DFT results

BaNiO₂ in Cmcm, ε_biax = +0.8% in the (100) plane
functional: HSE06
theoretical minimum direct energy gap: 2.950 eV
hole eff. mass (directional harmonic avg.): 1.688 m_e
strain energy: 0.944 meV per atom
half-trace of the in-plane stress tensor (compression negative): 1.448 GPa

YAuO₂ in P6₃/mmc, uniaxial [112̄0] strain of +1.5%
functional: HSE06@PBE
theoretical minimum direct energy gap: 3.405 eV

vacancy-ordered double perovskite Cs₂HfBr₆ in Fm3̄m, fixed Cs₂PoBr₆ cell
functional: DD-PBE0
theoretical minimum direct energy gap: 5.868 eV

CdBe₄S₃Te₂ in Imm2
functional: HSE06
theoretical minimum direct energy gap: 2.147 eV

Ca₃Al₃Sn₂VO₁₄ in P321
functional: HSE06
theoretical minimum direct energy gap: 3.227 eV
median of the optical transition energies: 9.488 eV

CsCl-type BaO
functional: B1WC
theoretical minimum direct energy gap: 3.063 eV
lab value: BaO (NaCl type, Fm-3m): smallest direct gap = 3.98 eV (single crystal, 2 K, direct gap at X point)

Na2LiGaF6 in Fm-3m
functional: r²SCAN
theoretical minimum direct energy gap: 7.021 eV

Al₅GaN₅As in P1, ε_biax = +2.4% in the (001) plane
functional: r2SCAN+D3(BJ)-ATM
theoretical minimum direct energy gap: 1.315 eV

BiAs₃Te₆ in P2₁/m
functional: HSE06
theoretical minimum direct energy gap: 0.912 eV

IrSBr in Pmmn
functional: HISS
theoretical minimum direct energy gap: 1.992 eV

SrAl2ZrO6 in R32, on the lattice of BaAl2ZrO6
functional: QSGW
theoretical minimum direct energy gap: 6.360 eV

CuVF6 in R-3
functional: HSE06
remark: doubtful
theoretical minimum direct energy gap: 0.964 eV

ZnIn₂GeO₆ in R3, uniaxial ε_[0001] = -2.4%, ε⊥ = 0
functional: MVS
theoretical minimum direct energy gap: 2.859 eV

Sc₂Al₂B₃N₇ in Imm2
functional: r2SCAN+rVV10
theoretical minimum direct energy gap: 1.714 eV

BNH₅I in Cmc2₁
functional: HSE06+D3
theoretical minimum direct energy gap: 5.688 eV
median of the optical transition energies: 9.199 eV

Sr₂FeCuO₄ in C2/m, at p = 4.5 GPa
functional: HISS
theoretical minimum direct energy gap: 3.200 eV
largest single-site spin moment (m_max): 2.639 Bohr magnetons

PbB₂SnO₆ in R3̄
functional: HSEsol
theoretical minimum direct energy gap: 5.391 eV
hole eff. mass (directional harmonic avg.): 1.776 m_e

AgNa2Cl3 in P-3m1
functional: PBEsol
theoretical minimum direct energy gap: 2.701 eV

Cd3HgSe4 in Pm
functional: PBE0
theoretical minimum direct energy gap: 1.759 eV

cubic Hf3N4 in I-43d
functional: SCAN
theoretical minimum direct energy gap: 1.290 eV
lab value: band gap = 1.8 eV (cubic Th3P4 type, nearly direct; spectroscopy combined with theory, soft X-ray spectroscopy)

Rb₂CaBr₂I₂ in I4/mmm, fixed Rb₂CaCl₂I₂ cell
functional: DD-r2SCANH
theoretical minimum direct energy gap: 6.575 eV

Na₂YSbTe₄ in P2/m
functional: HSE06
theoretical minimum direct energy gap: 1.715 eV
hole eff. mass (directional harmonic avg.): 0.312 m_e

InAl₃As₃P in Amm2, +3% shear, axes [100] and [001]
functional: PBE0
theoretical minimum direct energy gap: 2.497 eV
median of the optical transition energies: 5.793 eV

C₁₂H₁₄N₄O₆Hg in P1̄
functional: DD-r2SCANH
theoretical minimum direct energy gap: 5.564 eV